Formula  Symmetry  Case  Functional  Calculated band gap [eV]
Rb$_{3}$Zr$_{2}$I$_{6}$Br  C2/c, No. 15  -  r²SCAN+rVV10  0.73
TlCrGeSeS$_{3}$  P-1, No. 2  -  HSE06  1.67
Sr8Hf2TiGe5O24  I41/amd  -  HSE06  4.69
Ba$_{3}$Ru$_{2}$O$_{9}$  Cmcm, No. 63  -  HSE06  0.93
ScHfN$_{2}$  P4/nmm, No. 129  -  r2SCAN  0.00
Y4O5Se  P-3m1  start: r²SCAN  GW (G0W0 from r²SCAN)  4.06
GdY$_{17}$Ga$_{6}$O$_{36}$  P1, No. 1  -  HSE06  5.43
Nb6C3P2SI  R3m  -  r²SCAN+D3  0.00